{"compound": "α-cristobalite SiO2(101) with 4.9 single silanols per nm²", "system": "etch step (*O)3SiH + H2O(g) → (*O)3Si(OH) + H2(g) (H2O replacing H), 1.63 nm² cell", "method": "r2SCAN+rVV10", "length of the newly formed Si–O bond in the product [angstrom]": 1.63}
{"compound": "oxygen vacancy near the a-HfO2/a-Al2O3 interface", "system": "at a depth of 0.5 Å in amorphous HfO2 from interface 2, with 1 Al and 3 Hf nearest neighbors", "method": "HSE06", "remark": "one site in one model", "net spin moment, q = -1 [Bohr magnetons]": 1, "shortest Al–Hf separation across the vacancy, charge state -1 [angstrom]": 3.02, "max. Hirshfeld spin per atom (Hf, q = -1) [Bohr magnetons]": 0.32}
{"compound": "an isolated pair of neutral Xe and Bi atoms", "system": "lowest electronic state found, positive if the Bi end is positive", "method": "scalar-relativistic r2SCAN", "dipole moment at a separation of 2.6 Å [D]": -2.84, "dipole moment at a separation of 2.8 Å [D]": -1.93, "dipole moment at a separation of 3 Å [D]": -1.52, "dipole moment at a separation of 3.25 Å [D]": -1.06, "dipole moment at a separation of 3.5 Å [D]": -0.71, "dipole moment at a separation of 3.75 Å [D]": -0.45}
{"compound": "Ir", "space_group": "Fm-3m", "system": "step along [010] on the (100) surface, unreconstructed, one layer high, from the vicinal (501) surface with terraces 9.6 Å wide, mean over the Ir atoms with 8 neighbours within 3.25 Å", "method": "PBEsol", "outward displacement from the bulk position normal to the vicinal surface [angstrom]": -0.11, "average bond length change relative to bulk [%]": -1.5, "centroid of the occupied d-projected DOS with respect to EF [eV]": -2.98}
{"compound": "SiO2 on Si(001)", "system": "Si dangling bond (backed by three Si, a model of the Pb1 centre) with added SH near the interface, 0.7 Å into the Si from interface 2", "method": "HSE06", "remark": "one site in one model; shallow levels aren't counted; a lower structure may be missing", "thermodynamically stable charge state across the entire band gap of Si [e]": 0.00}
{"compound": "monoclinic HfO2", "space_group": "P2_1/c", "system": "substitutional La impurity at the Hf site (La_{Hf}), charge state +1, total spin 1, approximate point group C1", "method": "HSE06", "remark": "a lower, rearranged state exists", "net spin magnetization summed over all Hf sites [electrons]": -0.07, "net spin magnetization summed over all La sites [electrons]": 0.04, "net spin magnetization summed over all O sites [electrons]": 2.03}
{"compound": "the gas-phase reaction MoO2Br2 + Si(OOH)(OSiH3)3 → MoO(OOSi(OSiH3)3)(OH)Br2", "system": "second reactant: a molecular model of a hydroperoxide; surface modeled: silica", "method": "PW6B95-D3(BJ)//ωB97X-D3(BJ)", "remark": "not checked against measurements; another of the model's groups binds in the highest saddle, which may lie too low", "enthalpic barrier at 298 K from infinitely separated reactants along the singlet reaction path [kJ/mol]": 48.1}
{"compound": "vapor-phase conversion of SiCl4 and Al(C2H5)3 into SiCl3CH2CH3 and Al(C2H5)2Cl by exchange of ligands", "method": "transition-state theory with Eckart tunneling on PW6B95-D3(BJ)//ωB97X-D3(BJ)", "remark": "not checked against measurements", "log₁₀ of the second-order rate constant (cm³ molecule⁻¹ s⁻¹) in the infinite-pressure limit at 100 °C": -25.0, "log₁₀ of the second-order rate constant (cm³ molecule⁻¹ s⁻¹) in the infinite-pressure limit at 200 °C": -23.1, "log₁₀ of the second-order rate constant (cm³ molecule⁻¹ s⁻¹) in the infinite-pressure limit at 300 °C": -21.7, "log₁₀ of the second-order rate constant (cm³ molecule⁻¹ s⁻¹) in the infinite-pressure limit at 400 °C": -20.8}
{"compound": "clean Si(001)-(2×1)", "system": "reaction BH3(g) → BH2* + H* (dissociative adsorption; BH2 goes to the Sb atom and H to the Si atom) at the two atoms of one dimer (bare Si and bare Sb), surface supercell of 2.36 nm²", "method": "rev-vdW-DF2//r2SCAN+rVV10", "remark": "not checked against measurements; the adsorbed state is at another site", "reactant adsorption energy (negative if bound) [eV]": -1.99}
{"compound": "Mg2Ga", "space_group": "P-62c", "system": "r2SCAN structure", "method": "r2SCAN + Boltzmann transport with a constant mean free path", "remark": "not checked against measurements", "three-axis average of the transverse orbital MR at a field-mean free path product of 100 T nm [%]": 5.7, "three-axis average of the transverse orbital MR at a field-mean free path product of 1000 T nm [%]": 110, "orbital contribution to the longitudinal magnetoresistance at Bλ = 100 T nm, averaged over x, y and z [%]": 2.2, "orbital contribution to the longitudinal magnetoresistance at Bλ = 1000 T nm, averaged over x, y and z [%]": 28}
{"compound": "a-In-Zn-O (cation ratio In:Zn = 5:1)", "system": "O atom (bonded to 4 In at 2.12 to 2.36 Å), sample 1, generated by quenching, no defect introduced", "method": "HSE06 on r2SCAN geometries", "remark": "such values missed their lab check; a learned potential made the glass", "¹⁷O NMR quadrupolar coupling parameter C_Q [MHz]": 3.05}
{"compound": "wurtzite ZnO", "system": "In-vacancy pair (In_{Zn}–V_{Zn}), charge 0, spin 1/2, about C1 symmetry, nucleus: Zn with 4 O at 1.92 to 2.01 Å, 2.01 Å from the atom with the most spin", "method": "r2SCAN on HSE06 geometries", "remark": "the isotropic part lacks core polarization", "⁶⁷Zn isotropic hyperfine interaction A_iso [MHz]": -17.7, "axial hyperfine parameter b(⁶⁷Zn) (where A∥ = a + 2b) [MHz]": 2.77}
{"compound": "electron ionization of gaseous C7F8 with neutral loss of C6F5 to leave CF3⁺ and 2 free electrons", "system": "parent molecule: octafluorotoluene", "method": "B2GP-PLYP-D3(BJ)//ωB97X-D3(BJ)", "remark": "this method's mean absolute error is over its lab check's limit", "thermodynamic energy threshold E_thr at 0 K [eV]": 13.65}
{"compound": "reaction intermediate of TaF5 + Al(CH3)2Cl → TaClF4 + Al(CH3)2F (ligand exchange, gas phase)", "system": "singlet, with both the reactant and the product bonds", "method": "r2SCAN-D4//ωB97X-D3(BJ)", "remark": "not checked against measurements", "enthalpy relative to the separated reactants at 298 K [kJ/mol]": -127.5}
{"compound": "Hf(NEtMe)4 adsorbed on bare Pt(111)", "system": "molecular adsorbate, areal density 0.60 nm⁻²", "method": "vdW-DF2", "remark": "the same calculation in r2SCAN+rVV10 missed its lab check", "adsorption energy E_ads (negative = exothermic) [eV]": -2.44}
{"compound": "amorphous InGaZnO_x (In/Ga/Zn molar ratio 3/1/1)", "system": "Zn atom (neighbours O at 2.00, 2.03 and 2.04 Å; H at 1.70 Å; nearest metal Zn at 3.08 Å; 1.7 Å from the defect) at an O vacancy holding two H (charge 0; as two H on metals; the missing O was bonded to 1 In and 3 Zn; nearest metals Zn at 1.9 Å, Zn at 2.1 Å, In at 2.1 Å, Zn at 2.8 Å and Zn at 3.3 Å)", "method": "r2SCAN", "remark": "not checked against measurements; a learned potential made the glass; with the core hole its sign may differ", "Zn 1s binding energy shift in the initial-state approximation, relative to the Zn mean in the pristine film [eV]": 0.61, "ΔEB(Zn 1s, initial state) with respect to the same site in the defect-free cell [eV]": 0.51}
{"compound": "SiO2 on the polar faces of 4H-SiC", "system": "Si atom (bonded to 3 O at 1.62 to 1.69 Å and 1 C at 1.85 Å; 2.6 Å from the defect's centre; 0.9 Å into the amorphous SiO2 from the interface at the C face (000-1) of 4H-SiC) at an O vacancy (charge +2; 1.7 Å into the amorphous SiO2 from the interface at the C face (000-1) of 4H-SiC) in a stack", "method": "HSE06 ΔSCF", "remark": "atoms' shifts narrowly missed their lab check; one small model of the interface; the frozen core made Si's shifts 12% too large in test molecules; includes this model's interface dipole", "Si 2p XPS peak shift toward higher binding energy relative to the mean line inside defect-free 4H-SiC [eV]": 2.61}
{"compound": "the reaction Mo(N(CH3)2)3N* + H* → Mo(N(CH3)2)2N* + HN(CH3)2* on Mo/N-terminated β-Mo2N(001)", "method": "rev-vdW-DF2", "remark": "this method missed its lab check", "activation energy relative to the separately adsorbed reactants [eV]": 1.48}
{"compound": "ZrP2", "space_group": "Pnma", "method": "optB88-vdW//rev-vdW-DF2", "remark": "not checked against measurements", "ΔEf (from solid Zr and black phosphorus) [eV per atom]": -1.02}
{"compound": "low-density amorphous InGaZnO4 (5.53 g/cm³)", "system": "Zn atom (bonded to 4 O; 3.62 Å from the defect) at an O vacancy (charge +2; the missing O was bonded to 1 In, 2 Ga and 1 Zn; nearest metals In at 2.4 Å, Ga at 2.5 Å, Zn at 2.5 Å, Ga at 2.7 Å and Ga at 3.3 Å)", "method": "r2SCAN", "remark": "not checked against measurements; a learned potential made the glass; without the cell's charged background, about 0.2 eV higher per unit of positive charge; with the core hole its sign may differ", "Zn 1s binding energy shift in the initial-state approximation, relative to the Zn mean in the pristine film [eV]": 0.39, "ΔEB(Zn 1s, initial state) with respect to the same site in the defect-free cell [eV]": -0.22}
{"compound": "a shorted capacitor of polar (Pca21) Hf0.5Zr0.5O2 (001) between Ti-ended TiN(111) electrodes", "system": "8 cation planes thick, ordered alloy, rock-salt TiN strained to fit the film, abrupt single-domain model, polarization counted from cubic fluorite, with 1/2 O added for each outermost cation at its top interface, polarized toward the top interface", "method": "TASK on r2SCAN+rVV10 geometries", "remark": "the same calculation in HSE06 missed its lab check", "n-type SBH (polarization away from the interface) [eV]": 1.11, "electron barrier Φe at the interface with positive bound polarization charge [eV]": 0.50, "hole barrier Φh at the interface with negative bound polarization charge [eV]": 4.23, "hole Schottky barrier height with polarization pointing toward the interface [eV]": 4.84}
{"compound": "Ir(CH2CHCH2)(CO)3* + H* → Ir(CO)3* + CH3CHCH2* on IrAl(110) (Al/Ir termination)", "method": "optB88-vdW//rev-vdW-DF2", "remark": "the same calculation in rev-vdW-DF2 missed its lab check; only an estimate, as no saddle converged", "activation energy relative to the separately adsorbed reactants [eV]": 0.71}
{"compound": "Y3Al5O12 garnet", "system": "Ti in an interstitial position (Ti_{i})", "method": "HSE06", "remark": "a lower state may be missing; less sure for a partly filled d or f shell; the host's gap may be too narrow; this method missed its lab check", "(+3/+4) transition level above the valence band [eV]": 2.64, "(+3/+4) transition level below the conduction band [eV]": 3.66, "(+2/+3) triple donor level above the valence band [eV]": 4.15, "(+2/+3) triple donor level below the conduction band [eV]": 2.14, "(0/+2) transition level above the valence band [eV]": 5.66, "(0/+2) transition level below the conduction band [eV]": 0.63}
{"compound": "decomposition of chemisorbed or physisorbed SiH2CH3 to surface-bound SiHCH3 and H on Co/Si-terminated CoSi(100)", "method": "harmonic transition-state theory on r2SCAN+rVV10//rev-vdW-DF2", "remark": "the same calculation in rev-vdW-DF2 missed its lab check on barriers; the slab's lower magnetic state isn't used", "decadic logarithm of the forward rate coefficient in s⁻¹ at 200 °C": 12.7, "decadic logarithm of the forward rate coefficient in s⁻¹ at 300 °C": 12.8, "decadic logarithm of the forward rate coefficient in s⁻¹ at 400 °C": 12.8, "common logarithm of the rate constant of the back reaction in s⁻¹ per site, at 300 °C and unit coverages": 11.6}
{"compound": "free-standing (001)-oriented anatase TiO2 film (I41/amd, 6 cation layers thick)", "system": "-2% in-plane biaxial strain, unpassivated", "method": "HSE06 on r2SCAN+rVV10 geometries", "remark": "not checked against measurements; the k-mesh can miss a band edge", "ionization energy averaged over both surfaces [eV]": 7.70, "electron affinity averaged over both surfaces [eV]": 4.14, "calculated energy gap (counting any surface states) [eV]": 3.55}
{"compound": "aqueous-phase scission of the vanadium–oxygen bond in VO(OH)2-OVO(OH)2 (a molecular model for V2O5) by HF", "system": "1 M etchant, 3 more waters treated explicitly, bond from the metal to the incoming group forms first", "method": "ωB97M-V/SMD//B3LYP-D4", "remark": "this method missed its lab check; the metal has fewer neighbors than in many solids, so may react far more easily than its film; the metal may hold too few waters; ωB97M-V's barriers on metals are below measured ones; forms with a further bridge, which can be much lower, were left out", "gas-phase electronic component of the free-energy barrier at 25 °C [kJ/mol]": 43.4, "continuum solvation contribution to ΔG‡ at 25 °C [kJ/mol]": -67.5, "ZPE correction to the activation free energy at 25 °C [kJ/mol]": 19.7, "thermal enthalpy contribution to the Gibbs free energy of activation at 25 °C [kJ/mol]": -5.2, "activation entropy term −TΔS‡ at 25 °C [kJ/mol]": 65.3}
{"compound": "amorphous Al2O3/amorphous Si3N4 heterostructure", "system": "Si atom (bonded to 3 N at 1.69 to 1.73 Å and 1 O at 1.76 Å; 0.2 Å into the amorphous Si3N4 from the interface) in a stack", "method": "HSE06 ΔSCF", "remark": "atoms' shifts narrowly missed their lab check; one small model of the interface; the frozen core made Si's shifts 12% too large in test molecules", "Si 2p CLS vs. mean BE inside a-Si3N4 [eV]": 0.24}
{"compound": "bare TiN(100)", "system": "pentanenitrile adsorbed, 1.16 nm² cell, gas at 10 Pa", "method": "transition-state theory on r2SCAN+rVV10", "remark": "not checked against measurements", "lg θeq for molecular adsorption at 250 °C, with no reactions considered": -3.9}
{"compound": "gaseous P(NCO)3", "system": "name: tris(isocyanato)phosphine", "method": "ωB97M-V//ωB97X-D3(BJ)", "change in cation energy upon geometry optimization from the neutral structure [eV]": -0.74}
{"compound": "charge-compensated Y/Sc co-doped polar orthorhombic ZrO2 (Pca2_1) with Y on 3.12% and Sc on 3.12% of cation sites and vacancies on 1.56% of O sites", "system": "zero external stress, random alloy modelled by one Zr30YScO63 SQS", "method": "r2SCAN+rVV10", "remark": "not checked against measurements", "K_VRH [GPa]": 209, "shear modulus (Voigt–Reuss–Hill average) [GPa]": 102}
{"compound": "the gas-phase dissociative ionization e⁻ + POBr2 → PBr2⁺ + O + 2 e⁻", "method": "r2SCAN-D4//ωB97X-D3(BJ)", "remark": "not checked against measurements", "thermodynamic energy threshold E_thr at 0 K [eV]": 13.49}
{"compound": "loss of one Cl atom from adsorbed AlH3Cl to the Mo(110) surface, leaving AlH3* and Cl*", "method": "RPBE//rev-vdW-DF2", "remark": "a bond is so stretched that an adsorbate may be little more than its pieces", "reaction barrier measured from the adsorbed reactant [eV]": 0.55}